Calculations on Au2AgSn2 (No. 156) with r2SCAN yield a ΔH_f of -0.04 eV/atom. With SCAN, we obtain for FeNbS4 (No. 187) (remark: doubtful: it includes the strain energy of another functional's geometry) a ΔH_f of -0.75 eV/atom. Calculations on TaMoCN (No. 8) with rVV10 (remark: doubtful: it includes the strain energy of another functional's geometry) yield a ΔH_f of -0.59 eV/atom. With PET-OMat-S (machine-learned potential), we obtain for VIrSi (No. 189) a ΔH_f of -0.61 eV/atom. With PBEsol, we obtain for In3GaAl2P6 (No. 156) a ΔH_f of -0.33 eV/atom. With RPBE, we obtain for MnFeNiAl (No. 216) (remark: doubtful: it includes the strain energy of another functional's geometry) a ΔH_f of -0.24 eV/atom. Calculations on MnZnS2 (No. 8) with r2SCAN+rVV10 (remark: doubtful: it includes the strain energy of another functional's geometry) yield a ΔH_f of -1.09 eV/atom. With LDA, we obtain for Co2Pd2Si3Ge (Pm) (remark: doubtful: it includes the strain energy of another functional's geometry) a ΔH_f of -0.50 eV/atom. With PET-MAD-S 1.6 (machine-learned potential), we obtain for Sc3In2N5 (No. 139) a ΔH_f of -1.29 eV/atom. Calculations on Li2SbNbS6 (No. 148) with SevenNet-l3i5 (machine-learned potential) yield a ΔH_f of -0.60 eV/atom. With PBE+D3(BJ), we obtain for Janus SnSSe a ΔH_f of -0.45 eV/atom. Calculations on Cd4S2SeTe (No. 99) with optB86b-vdW yield a ΔH_f of -0.46 eV/atom.